Simulation summary

Within rev-vdW-DF2, kawazulite (Bi$_{2}$Te$_{2}$Se) is found to have a V/N of 33 Å^3/atom.